Calculated properties

hexagonal La2O3, C substituting for O (CO), charge -1, spin 1/2, on the O site with 6 La at a mean 2.73 Å, about D3d symmetry, nucleus: La with 6 O at 2.39 to 2.78 Å and 1 C at 2.73 Å, 2.73 Å from the atom with the most spin, mean of 6 alike
functional: HSE06
remark: the isotropic part lacks core polarization
lanthanum-139 principal hyperfine constant closest to zero: 28.2 MHz
lanthanum-139 principal hyperfine constant A2 (second largest in magnitude): 31.2 MHz
largest-magnitude principal value of the ¹³⁹La hyperfine tensor: 73.7 MHz